Within r2SCAN molecular dynamics, one impact of a neutral 35 eV Ar atom on Cl/Si(100) at a coverage of 10.2 atoms/nm² (starting from the clean p(2×2) buckled-dimer surface) (along the normal, straight-in line passing 1.55 Å from Cl (z = −0.7 Å) and 1.81 Å from Cl (z = −1.9 Å), z from the top, slab at 0 K, depth convention positive below the host's highest atom) (remark: one trajectory, not a mean) is found to have a kinetic energy of the slab (at 690.3 fs) of 5.99 eV.
Within r2SCAN, an O atom (bonded to 1 In and 2 Ga; 2.76 Å from the defect) at interstitial H (charge +1; as a hydroxyl; nearest metals Ga at 2.5 Å, In at 2.6 Å, Ga at 2.6 Å, In at 2.7 Å and In at 2.8 Å) in In-Ga-Zn oxide (amorphous, 3:2:1 metal atomic ratio) (remark: not checked against measurements; a learned potential made the glass; without the cell's charged background, about 0.2 eV higher per unit of positive charge; with the core hole its sign may differ) is found to have an initial-state O 1s binding-energy shift (relative to its element's mean in the defect-free film) of -0.87 eV and an initial-state O 1s binding-energy shift (relative to the same atom without the defect) of -0.28 eV.
Within PBEsol, a 6-atom Ni nanocluster on a bare rutile TiO₂(110) support (most stable configuration found, no reaction with the surface) (remark: the same calculation in r2SCAN+rVV10 missed its lab check; depends on the slab's thickness) is found to have a binding energy per atom against isolated adatoms (positive if bound) of 0.75 eV, an energy per atom relative to the bulk metal of 1.53 eV, a binding energy per atom against free atoms (positive if bound) of 3.93 eV, an energy to split into adsorbed clusters of 4 and 2 atoms of 2.12 eV and an energy to split into adsorbed clusters of 3 and 3 atoms of 2.49 eV.
a substitutional Rh impurity at a lattice site 4.6 Å beneath the (110) surface of Ta was studied in RPBE on rescaled rev-vdW-DF2 geometries (remark: the same calculation in rev-vdW-DF2 missed its lab check on pure metals), where its substitution energy (Rh taken from solid Rh, Ta returned to solid Ta) equals -1.32 eV.
Within ωB97M-V//r2SCAN+rVV10, the etch reaction 1/2 Ga2O3(s) + 3 HCl(g) + CH3CN(g) → GaCl3(CH3CN)(g) + 1.5 H2O(g) of Ga₂O₃(s) (C2/m) (remark: only r2SCAN+rVV10 has a lab check's verdict) is found to have an overall reaction energy per atom removed of -0.88 eV.
Within HSE06-D3(BJ)//r2SCAN+rVV10, the etch step (*Ge)2GeI2 → the surface without it + GeI2(g) (GeI2 leaving; once the site has reacted with 1 HI) on Ge(111) capped by a monolayer of H, one on each topmost Ge (1.25 nm² surface cell) (remark: not checked against measurements; the product is barely a minimum) is found to have a reaction energy (to the adsorbed products, before desorption) of 1.57 eV.
chlorine impurity at the (112̄4)[11̄00] symmetric tilt boundary in hexagonal close-packed ruthenium (area per solute atom of 0.65 nm²) was studied in RPBE (remark: the same calculation in r2SCAN missed its lab check), where its segregation energy from a substitutional site in bulk Ru (negative if bound) (most stable site) equals -1.71 eV.
A surface Hf atom (bonded to 6 O, and to Cl of the adsorbate; 1.9 Å below the adsorbate-free surface's top heavy atom; one of 2 alike) beside reacted PCl3 (split into Cl2P (on Hf and O) and Cl (on Hf)) on hydroxylated monoclinic HfO2(-111), with 2.3 terminal OH and 2.3 bridging OH per nm² (coverage 0.76 per nm²) was studied in PBEsol ΔSCF on r2SCAN+rVV10 geometries (remark: its lab check passed, but had no case like this; its calibration, in a metal, may not carry over; other products may be lower; less sure for a transition metal in a compound), where its core-level Hf 4f7/2 binding energy (from the vacuum level of the adsorbate-free surface, calibrated to one measured line) equals 20.99 eV.
Li at the Al position in sapphire (Al₂O₃) (spin state with total moment 1 μB for defect charge +1 and 0 μB for defect charge 0) was studied in HSE06 + one-dimensional multiphonon theory (remark: from an extrapolated curve; such values missed their lab check badly, and real capture can be far faster), where its direct multiphonon capture cross-section at 300 K (hole capture at charge 0) equals 1.1e-15 cm², its direct multiphonon capture cross-section at 150 K (hole capture at charge 0) equals 1.5e-15 cm², its direct multiphonon capture cross-section at 450 K (hole capture at charge 0) equals 9e-16 cm², its direct multiphonon capture coefficient at 300 K (hole capture at charge 0) equals 8.5e-09 cm³/s and its activation energy of the capture cross-section near 300 K (hole capture at charge 0) equals -0.01 eV.
Within HSE06 on r2SCAN geometries, a Ga atom (bonded to 4 O; 3.24 Å from the defect) at interstitial H (charge +1; as a hydroxyl; nearest metals Ga at 2.4 Å, Ga at 2.4 Å, Ga at 2.7 Å, In at 3.1 Å and Ga at 3.1 Å) in In-Ga-Zn oxide (amorphous, 1:4:1 metal atomic ratio) (remark: such values missed their lab check; a learned potential made the glass) is found to have a quadrupole coupling C_Q of ⁷¹Ga of -11.4 MHz.
A C atom (in C2H6Ga; bonded to 3 H and Ga; C-Ga 1.97 Å) of the adsorbed product of the step O-H* + GaMe3 → O-GaMe2* + CH4 on hydroxylated bixbyite In₂O₃(111) substrate with 3.4 × 10¹⁴ bridging OH groups/cm² (adsorption density 0.56 nm⁻²) was studied in r2SCAN on r2SCAN+rVV10 geometries (remark: the product may have lower forms), where its Bader charge of C (ground state) equals -0.41 e, its Bader charge of C (with the core hole, counting its charge) equals -1.22 e and its adsorbate's gain of Bader electrons with the core hole (which overstates the charge transfer) equals 0.15.
Within RPBE on rescaled r2SCAN geometries, a free-standing 2.99 nm thick (10-10) film of Pt2Al3 (P-3m1) (25 atomic layers, both faces Al-terminated, 300 K, current along [0001]) (remark: not checked against measurements) is found to have a ballistic conductance per width of 10.1 G₀/nm, a ballistic conductance per cross-sectional area of 0.258 ×10¹⁵ S/m², a ratio to the bulk's ballistic conductance per area of 0.798 and a ratio to the bulk's conductivity (at the same constant relaxation time) of 0.729.